Computed values

compound; space group; case; theory; result
Zr4Si2CN; P-3m1; -; HSE06 hybrid DFT; "density of states within about 0.2 eV of the Fermi level 0.303 states/eV per atom; shear modulus (Hill average) 106.4 GPa; Young's modulus (Hill average) 264.8 GPa; elastic constant C11 281.6 GPa; elastic constant C12 99.92 GPa; elastic constant C13 119.9 GPa"
NiPtO4; P-3m1; -; HSE06 hybrid DFT; theoretical band gap 1.28 eV
ordered Sn0.5Si1.5O3; R3; at the lattice parameters of SnGe3O6; r²SCAN+rVV10; bulk modulus 34 GPa
Ti5Ag3; P4/mmm; -; r2SCAN meta-GGA; bulk modulus 118 GPa
Cs2PdF3I; Amm2; -; DFT (PBEsol); formation energy -1.90 eV per atom
Sc3Co4Cu; R-3m; -; SevenNet-0 (machine-learned potential); formation energy -0.26 eV per atom
TaNb2VO10; Cm; at a pressure of 6 GPa; DFT (PBEsol); hole mass (harmonic mean over directions) 1.746 m_e
ordered GaSe0.25S0.75; Pm; -; MACE-MPA-0+D3(BJ) (machine-learned potential); volume 22.8 Å³ per atom